Computed values

r2SCAN+rVV10 run on orthorhombic NaAgMgI4 (Imma, #74) finished: Vzz at the Mg nucleus = -0.81 ×10²¹ V/m², (Vxx − Vyy)/Vzz at the Mg site = 0.22, absolute value of the nuclear quadrupole coupling constant of magnesium = 3.91 MHz, position of the highest-frequency peak in the magnesium NQR spectrum = 1.16 MHz
r2SCAN+rVV10 run on rhombohedral BaNpCl6 (R-3, #148) finished: n-type DOS effective mass = 10 m0, Nc at 300 K = 8.2e+20 per cm³, CB1–CB2 separation within the CBM spin channel = 0.00 eV, ΔE from CBM to opposite-spin CBM = 0.51 eV, effective mass of holes = 20 m0, mh* (DOS) = 13 m0
r2SCAN+U run on monoclinic FeAsO2Cl (P21/m, #11) finished: cell volume per atom = 15.2 Å³ per atom
r2SCAN+U run on MgTi8O16 (P1) finished: average Bader charge of Mg = 1.74 e, average Bader charge of Ti = 2.31 e, average Bader charge of O = -1.27 e